[PBEsol] SrLi2SiTe4 (I-42m): lowest zone-center optical phonon frequency (negative if imaginary) = 46.98 cm-1
[r²SCAN] spinel Rh₂CdO₄: lowest zone-center optical phonon frequency (negative if imaginary) = 121.9 cm-1, average κL at 300 K = 24.11 W m-1 K-1, average κL at 300 K (isotopically pure) = 24.41 W m-1 K-1